DFT results

Q: What does vdW-DF-C09 give for BaCdBiBr (#129)?
A: The lowest optical phonon at the zone centre (negative if imaginary) is 40.32 cm⁻¹.